triclinic TaV$_{2}$Ir$_{3}$Rh$_{3}$Co$_{3}$ (P$\bar{1}$) was studied in r2SCAN, where its bulk modulus equals 297 GPa.

A two-dimensional crystal of monoclinic YInI$_{6}$ (C2) (2 layers) was studied in r2SCAN, where its theoretical band gap E$_{g}$ equals 2.18 eV.

Within GFN1-xTB (tight binding), tetragonal Pt$_{2}$SeS (P4/mmm) is found to have an average volume per atom of 17.8 Å³/atom.

Within HISS, tetragonal Ba$_{2}$Au$_{3}$Sn$_{4}$Bi (P$\bar{4}$m2) is found to have an electronic DOS in a window of about ±0.4 eV centered on the Fermi energy of 0.299 states/eV per atom.

trigonal Fe$_{3}$Co$_{3}$Ni$_{4}$ (P3m1) was studied in PBEsol, where its electronic DOS in a window of about ±0.4 eV centered on the Fermi energy equals 1.131 states/eV per atom, its spin polarization P close to the Fermi level equals -37.93 % and its highest spin moment of any atom equals 2.359 μB.

Cu on the Ir site (CuIr) in tetragonal TiIrCoAl (P4mm) (1 in 8) was studied in vdW-DF2 (remark: doubtful: it includes the strain energy of another functional's geometry), where its substitution energy equals 1.26 eV.

monoclinic strontium metavanadate(010) (C2/m) (7.3 Å film) was studied in HISS+SOC, where its conduction band minimum below the vacuum level equals 3.18 eV.

Within PBE0-1/3, Bi on the Sb site (BiSb) in trigonal Ba$_{3}$NiSb$_{2}$O$_{9}$ (P$\bar{3}$m1) (1 in 4) is found to have a theoretical largest gap near E$_{F}$ of 1.932 eV, a theoretical HOMO-LUMO gap of 1.932 eV, a net spin magnetisation per cell of 2 μB and a highest spin moment of any atom of 1.810 μB.

rhombohedral Mg$_{2}$ScTaO$_{6}$ (R3) was studied in HSE06, where its theoretical largest gap near E$_{F}$ equals 6.147 eV and its theoretical HOMO-LUMO gap equals 6.147 eV.

orthorhombic WCoPt$_{2}$ (Cmcm) was studied in r2SCAN, where its density equals 18.37 g/cc, its ⟨d$_{NN}$⟩ equals 2.676 Å, its length of lattice vector a equals 5.392 Å, its cell parameter along the b axis equals 9.660 Å, its lattice parameter c equals 4.394 Å and its average distance d$_{avg}$ from Co to the 12 nearest atoms equals 2.715 Å.

P on the S site (PS) (site 6 of 6) in triclinic Cd$_{4}$Hg$_{3}$S$_{6}$Se (P1) (1 in 12) was studied in HSE06, where its theoretical largest gap near E$_{F}$ equals 0.983 eV and its theoretical HOMO-LUMO gap equals 0.000 eV.

Within r2SCAN, cubic barium aluminum niobate (Fm$\bar{3}$m) is found to have a length of lattice vector a of 7.976 Å.

trirutile-type nickel tantalate(100) (7.1 Å film) was studied in r2SCAN+rVV10, where its highest spin moment of any atom equals 1.684 μB.

The (001) surface of Zr2Sn (Pnma) (13.7 Å film) was studied in r2SCAN, where its electronic DOS in a window of about ±0.2 eV centered on the Fermi energy equals 0.861 states/eV per atom.

tetragonal Y$_{2}$Mo$_{2}$O$_{7}$ (I4$_{1}$/amd) was studied in r2SCAN, where its electronic DOS in a window of about ±0.4 eV centered on the Fermi energy equals 0.218 states/eV per atom, its spin polarization P close to the Fermi level equals 99.95 % and its highest spin moment of any atom equals 1.756 μB.

Fe on the Ti site (FeTi) (site 1 of 2) in orthorhombic barium titanate (C222$_{1}$) (1 in 6) was studied in r2SCAN (remark: doubtful), where its substitution energy equals 6.37 eV.

Within PBEsol, monoclinic Co$_{4}$As$_{3}$PS$_{4}$ (Cm) is found to have a ΔE$_{mix}$ vs. Pmn21 CoPS and Pmn21 CoAsS of 7.070 meV/atom.

Within vdW-DF-cx, the (100) surface of AuTlS2 (P4/mbm) (14.8 Å film) (remark: doubtful: it includes the strain energy of another functional's geometry) is found to have an E$_{surf}$ of 0.29 J m-2.

Within PET-OMat-S (machine-learned potential), a neutral Zn-on-In antisite in YInZnS3 (Cmcm) (36-atom cell, from the pure elements) (remark: doubtful: the cell's symmetry or starting geometry may have kept it from a lower structure) is found to have a formation energy of 1.43 eV.

tetragonal NaAgZnSnS$_{4}$ (I$\bar{4}$) was studied in PBEsol, where its bulk modulus equals 51 GPa.

orthorhombic Cd$_{2}$Sn$_{4}$Se$_{5}$S (Cmmm) was studied in SevenNet-l3i5 (machine-learned potential) (remark: doubtful: it includes the strain energy of another functional's geometry), where its ΔH$_{f}$ equals -0.45 eV atom⁻¹.

Neutral antisite Mg on the Zn sublattice (MgZn) in tetragonal MgLaPd$_{2}$Zn (I$\bar{4}$m2) (25-atom cell) was studied in rev-vdW-DF2, where its electronic DOS in a window of about ±0.4 eV centered on the Fermi energy equals 0.486 states/eV per atom.

Within PBEsol, the (100) surface of K2PdS2 (Pbam) (13.6 Å film) is found to have an IP of 3.61 eV.

Within SOGGA11, Y on the Sc site (YSc) in wolframite-type scandium niobate (1 in 4) is found to have a substitution energy of -0.42 eV.

Within HSEsol, a Sn-on-Ge substitution in tetragonal BaPdSiGe2 (I4mm) (site fraction 1/10) is found to have an electronic DOS in a window of about ±0.4 eV centered on the Fermi energy of 0.299 states/eV per atom.

monoclinic V$_{2}$IrTe$_{6}$(010) (C2/m) (7.9 Å film) was studied in r2SCAN, where its theoretical band gap E$_{g}$ equals 0.00 eV.

Within SCAN, trigonal BaMgBiH(11$\bar{2}$0) (P3m1) (12.0 Å film) (remark: doubtful: it includes the strain energy of another functional's geometry) is found to have an E$_{surf}$ of 0.62 J m-2.

Y on the Zr site (YZr) in hexagonal ZrPtGa (P$\bar{6}$2c) (1 in 12) was studied in HSE06, where its substitution energy equals -0.02 eV.

tetragonal TaRh$_{2}$Al(100) (I4/mmm) (4.0 Å film) was studied in HSE06 (remark: doubtful: it includes the strain energy of another functional's geometry), where its E$_{surf}$ equals 2.51 J m-2.

Within HSE12s, trigonal Rh$_{2}$NiIn$_{3}$ (P$\bar{3}$m1) is found to have a theoretical band gap E$_{g}$ of 0.00 eV.

A neutral native Sn interstitial (Sn$_{\mathrm{i}}$) in trigonal SnGe (P3m1) (36-atom cell, Ge-rich) was studied in MACE-MPA-0 (machine-learned potential) (remark: doubtful: the cell, or its vacuum, may be too small for this result), where its formation energy equals 1.29 eV.

Within HSE06, monoclinic MgPb$_{4}$S$_{4}$Se (C2/m) is found to have a theoretical band gap E$_{g}$ of 1.12 eV.